Crystal & Symmetry & Theory & Mean Bader basin volume (K) [Å³] & Mean Bader basin volume (Np) [Å³] & Mean Bader basin volume (S) [Å³] \\
\hline
tetragonal K$_{4}$NpS$_{5}$ & #87 & r²SCAN+rVV10 & 21.1 & 18.5 & 35.0 \\